Computed values

1. MgSnGe2O6 (space group R3), sheet, 1 layer: r2SCAN+SOC (remark: doubtful) ionization energy 6.2 eV
2. M-type terbium tantalate: DFT (PBEsol) volume 12 Å³ per atom
3. Pb3Sn2SeTe4 (space group Imm2, no. 44), (100) surface plane, 8.9 Å slab: r2SCAN+rVV10 ionization energy 4.5 eV
4. SbGaTe3 (space group P21/m), sheet, 2 layers: HSE06+D3 cleavage energy 0.2 J/m²
5. Mg2AgAlSe4 (space group I-42m, no. 121), (100) surface plane, 11.9 Å slab: HSEsol computed band gap 2.0 eV
6. Ba4Sb3As (space group P1): vdW-DF-cx (remark: doubtful: it includes the strain energy of another functional's geometry) formation energy -1.1 eV per atom
7. SrTeF6 (space group C2/m), (010) surface, 9.5 Å film: HISS+SOC electron affinity 2.8 eV
8. ZrTa2C3 (space group C2/c, no. 15), neutral tantalum monovacancy (site 1 of 2), calculated in a cell of 36 atoms: DFT (PBEsol) density of states within about 0.4 eV of the Fermi level 0.260 states/eV per atom
9. zirconium(IV) sulfide (space group R-3m, no. 166): optB86b-vdW volume 23 Å³ per atom
10. LaNiGe2 (space group Cmcm, no. 63), (001) surface plane, 8.4 Å slab: SG4 density of states within about 0.2 eV of the Fermi level 0.596 states/eV per atom
11. chalcopyrite cadmium silicon arsenide, selenium-on-arsenic substitution, substituted fraction x = 1/16: LMBJ (remark: doubtful: a missing or small moment may come from starting with too little spin, or none) computed widest gap near the Fermi level 1.139 eV, computed gap between filled and empty levels 0.000 eV; vs experiment: undoped CdSiAs2 (chalcopyrite, I-42d): band gap 1.6 eV (298 K)
12. ZrCo2Zn (space group P4/mmm, no. 123), mercury-on-zinc substitution, substituted fraction x = 1/8: HSE06 hybrid DFT substitution energy 1.0 eV
13. CrFe3Sb4 (space group P-3m1): MACE-MPA-0 (machine-learned potential) formation energy 0.0 eV per atom
14. ScZr2Ni2 (space group P4/mbm, no. 127): DFT-LDA density of states within about 0.2 eV of the Fermi level 1.010 states/eV per atom
15. Cd2OS (space group Cm), neutral S vacancy (site 1 of 2), 32-atom cell: r2SCAN meta-GGA computed widest gap near the Fermi level 1.276 eV, computed gap between filled and empty levels 1.276 eV
16. NbMoS4, sheet, under +4% of biaxial strain in its plane: DFT (PBEsol) work function 6.2 eV